Calculated properties

compound  system  functional  remark  length of the breaking Ti-C bond in the transition state [angstrom]  modulus of the imaginary harmonic frequency of the transition structure on a rigid slab [cm^-1]  q_ads(TS), net Bader charge [e]  ZPE(TS) − ZPE(reactant state) [eV]
reaction Ti(CH3)Cl3* → TiCl3* + CH3* on Al-terminated γ-TiAl(110) precovered with 6.6 C2H5 per nm²  surface cell area 1.37 nm²  rev-vdW-DF2  the barrier may be far too high, as the path may not begin at the reactant's lowest pose; the surface itself rearranges; the layer rearranges into a higher form than its reference, and a lower one may exist; may include a further rebuilding of the surface  3.02  75  -1.62  0.04